Calculated properties

crystal; case; method; remark; equilibrium charge state for EF = E_VBM of a-HfO₂ [e]; stable defect charge for the Fermi level at the bottom of the conduction band of amorphous HfO₂ [e]
an O vacancy with added 2 F near the interface of amorphous HfO2 on amorphous SiO2; 2.0 Å into the amorphous HfO2 from interface 1; HISS; "one site in one model; shallow levels aren't counted"; 2; 0.00